Crystal; Space group; System; Theory; Remark; Result
Pt(CH2CHCH2)2 + SiH2Cl2 → Pt(CH2CHCH2)Cl + SiH2ClCH2CHCH2 ligand-exchange transition state in the gas phase; -; singlet path, step 2 of 2; ωB97X-D3(BJ); -; "r_Si–C (bond formed during the reaction) 2.21 Å; Si-C Mayer bond order (bond formed by the reaction) 0.60"
baddeleyite (zirconium oxide); -; aluminum replacing zirconium paired with an oxygen vacancy defect (AlZr–VO), charge -1, on the O site with 4 Zr at 2.15 to 2.27 Å, atom: Al with 5 O at 1.85 to 2.01 Å, part of the defect; r2SCAN ΔSCF; such values missed their lab check, which had only other elements; "Al 2p core-level shift with respect to Al_Zr in the -1 charge state -0.27 eV; initial-state Al 2p binding-energy shift with respect to the Al_Zr defect with charge -1 -0.15 eV; final-state screening term in ΔEB(Al 2p) relative to Al_Zr(q = -1) -0.12 eV"
reaction Ni(CH3CH(CH3)NC(CH2)NCH(CH3)CH3)(iPr-amd)* → Ni(iPr-amd)* + CH3CH(CH3)NC(CH2)NCH(CH3)CH3* on Si-terminated NiSi2(111); -; iPr-amd: N,N'-diisopropylacetamidinate; optB88-vdW//rev-vdW-DF2; "the same calculation in rev-vdW-DF2 missed its lab check; close to its periodic image, so may depend on the cell's size"; activation energy from the adsorbed reactant 0.17 eV
cuprite (dicopper oxide); -; molybdenum replacing copper (MoCu); DFT-HSE06; -; "nearest-neighbour distance dNN of Mo (neighbour: O), charge +2 1.96 Å; off-center distance of the Mo dopant, charge state +2 0.26 Å; nearest-neighbour distance dNN of Mo (neighbour: O), charge +1 1.69 Å; off-center distance of the Mo dopant, charge state +1 0.27 Å; nearest-neighbour distance dNN of Mo (neighbour: O), charge 0 1.72 Å; off-center distance of the Mo dopant, charge state 0 0.48 Å"
diamond cubic Si; Fd-3m; N on Si's site next to a vacancy of Si, net spin 1 μB at charge 0 and 0 μB at charge -1; DFT-HSE06; "the spin is unsure; such barriers missed their lab check, and real ones can be far lower"; "classical electron capture barrier at charge 0 from the configuration coordinate diagram 0.15 eV; Marcus-theory energy barrier to electron capture, initial charge 0 0.00 eV"
rhodium aluminide; Pm-3m; tungsten replacing aluminum (WAl); r2SCAN + defect scattering theory; not checked against measurements; dilute-limit defect resistivity per at.% 34.1 μΩ cm per at.%
aqueous oxidation of the Ge-Ge bond of GeH3-GeH3 (a cluster model of germanium) by H2O2; -; 3 further explicit waters, etchant at 1 mol/L, one-step oxidation; B3LYP-D4/C-PCM; "this method missed its lab check; B3LYP-D4 and ωB97M-V disagree, so the saddle may be misplaced; ωB97M-V's barriers for Ge and SiGe are far above those from measured etch rates"; rise in G at 25 °C evaluated between the same two points as the ωB97M-V barrier 148.8 kJ/mol
OH* → H* + O* on Rh(211); -; -; optB88-vdW//rev-vdW-DF2; not checked against measurements; reaction energy E_rxn, non-interacting separate adsorbates 0.13 eV
reaction Ru(CO)3(g) → Ru(CO)2(g) + CO(g); -; -; r2SCAN-D4//ωB97X-D3(BJ); not checked against measurements; D_0 1.91 eV
rock salt GaN with Mg on 4.17% of the cation sites and Nb on 2.08% of the cation sites; -; stress-free, one quasi-random Ga45Mg2NbN48 cell; DFT-r2SCAN; not checked against measurements; unit-cell edge length a 4.231 Å
clean W(110) surface; -; "reaction HfCp(NMe2)3 → C11H22HfN3* + H* (by C-H scission; HfCp(NMe2)3 = (cyclopentadienyl)tris(dimethylamido)hafnium) at a full inhibitor layer of trimethoxy(phenyl)silane (bound by SiPh(OMe)3 → SiC9H13O3* + ½ H2; 1.3 per nm²), 1.48 nm² cell, gas at 10 Pa"; transition-state theory on r2SCAN+rVV10; "not checked against measurements; with estimated vibrations"; "Arrhenius activation energy of the surface reaction starting from the adsorbed state at 250 °C 0.65 eV; log₁₀ of the Arrhenius prefactor for the surface reaction starting from the adsorbed state, in s⁻¹, at 250 °C 8.2; common logarithm of the forward reaction rate coefficient (per second, from the adsorbed state) at 250 °C 2.0; log10 of the reactive sticking probability at 250 °C -6.9"
Co(H2O)6²⁺ (aq); -; octahedral, quartet; ωB97M-V/SMD//B3LYP-D4 with no outer waters; -; "net atomic charge of cobalt from intrinsic atomic orbitals 1.44 e; ⟨q_IAO⟩ of the H₂O ligands 0.09 e; IAO charge on the most positive H 0.436 e; Nα − Nβ on Co 2.80"